With ωB97M-V//ωB97X-D3(BJ), we obtain for the gas-phase dissociation SiCl2(C2H4)⁻ (rearranged) → SiCl(C2H4) + Cl⁻ (remark: not checked against measurements) a dissociation energy at 0 K of 1.62 eV.